Simulation summary

HfSr2O3 [Immm] by r2SCAN -> mean atomic volume 16.6 Å³/atom
RuMoHf [Pmma] by r2SCAN -> mean atomic volume 16.4 Å³/atom
Tc2SrK2O5F2 [I4/mmm] by r2SCAN -> maximum on-site magnetic moment 1.41 Bohr magnetons, net magnetization 0.00 T, energy change from FM to the most stable non-FM ordering -432 meV per magnetic atom
FeBSe3 [C2/m] by r2SCAN+rVV10 -> formation energy -0.24 eV/atom
Ru2Ni2Ac2PbBaO12 [R-3] by r2SCAN -> mean atomic volume 12.6 Å³/atom
RaTl2GeTe4 (110) [P-421c] by r2SCAN -> ionization potential (IP) 4.47 eV
InMgSi [P-3m1] by r2SCAN -> magnetic moment per atom 0.00 μ_B/atom
NaBi2SbO6 [Pbcn], no spin by r2SCAN+rVV10 -> formation energy -1.59 eV/atom
Cu2ZrGeO6 [C2/c] by r2SCAN -> maximum on-site magnetic moment 0.58 Bohr magnetons, net magnetization 0.00 T, energy change from FM to the most stable non-FM ordering -57.9 meV per magnetic atom
TiGe2N4 [I-42d] by r2SCAN -> formation energy -0.54 eV/atom
BaCa2O3 [Cmcm] by r2SCAN -> calculated E_g 3.14 eV
Au2CuO4 [Fddd] by r2SCAN -> mean atomic volume 13.2 Å³/atom
W26S53 [Cm] by r2SCAN+D4 -> calculated isolated monolayer bandgap 1.86 eV
RuSr2IO6 [P-1] by r2SCAN (remark: the magnetic order is undecided) -> magnetic moment per atom 0.10 μ_B/atom
RhCoFeSbAs4 [Pc] by r2SCAN+rVV10 -> mass density 7.89 g cm⁻³, energy relative to competing phases 102 meV/atom, cohesion energy 4.11 eV/atom, electronic density of states at the Fermi level N(E_F) 0.21 per eV per atom
La2MnAlSi2 [P-3m1] by r2SCAN -> E(lowest collinear) − E(spin spiral) 0.0 meV per magnetic atom, twist rate of the spin spiral 0 ° per nm, canting angle from collinear alignment of the spin spiral's closest spins that rotate relative to each other 0.00 deg
Li22Cu4O13 [C2/m] by the RPA on the volume (on r2SCAN's orbitals) -> volume in the random-phase approximation 8.79 Å³/atom
Nb5O7 [Cmmm] by r2SCAN -> critical strain at the ideal tensile strength 20 %, σ_ideal (tension ∥ c) 50.5 GPa
PdGa2O5 [C2/c] by r2SCAN -> mass density 6.19 g cm⁻³, energy relative to competing phases 51 meV/atom, cohesion energy 4.42 eV/atom
MoV2Sr3Ge3 [Pmma] by r2SCAN (remark: the magnetic order is undecided) -> magnetic moment per atom 0.01 μ_B/atom
Na7CsS20 [P21/c] by r2SCAN -> calculated hydrostatic band-gap deformation potential (∂E_g/∂ ln V) 0.48 eV, band gap pressure coefficient -27.8 meV per GPa, calculated dE_g^dir/d ln V 0.34 eV
Re2WC2 (10-10) [P63/mmc] by r2SCAN -> surface energy 3.75 J/m2
Mn2MoO6 [P-1] by r2SCAN+U -> mean atomic volume 13.7 Å³/atom
TaOsMg2K4O6F6 [I4/mmm] by r2SCAN+U+rVV10 -> shear modulus G 85 GPa, Young's modulus E 209 GPa